Calculated properties

Crystal  Symmetry  System  Functional  avg. screening shift (O 1s) [eV]
trigonal AuReO4  P3_121  element: O  r2SCAN meta-GGA  1.20
monoclinic AlO(OH)·H2O  P2_1  element: O  r2SCAN meta-GGA  3.31
orthorhombic HfO(SO4)  Cmcm  element: O  r2SCAN meta-GGA  2.81
hexagonal Sr10V6O25  P-6  element: O  r2SCAN meta-GGA  1.52
monoclinic Li2CuTaO4  P2/c  element: O  r2SCAN meta-GGA  1.55
alpha-AgVO3  C2/c  element: O  r2SCAN meta-GGA  0.93
trigonal Sr19V12O49  P3  element: O  r2SCAN meta-GGA  1.54